Computed values

Crystal  Case  Functional  Remark  Average bond length for the stretching mode [Å]  Cartesian spring constant between the bonded atoms along the internuclear axis [eV/Å²]
amorphous SiO2 with 4.1 OH per nm²  band of the Si-O stretch of OH bonded to Mo and Si (one mode per cell) at the reacting site before the step O-H* + O-MoCl4* → (O)2MoCl3* + HCl (earlier: MoCl5 binds at O-H and loses Cl as HCl), 1.5 nm² cell  r2SCAN+rVV10  one small patch, and a learned potential made the glass  1.666  19.4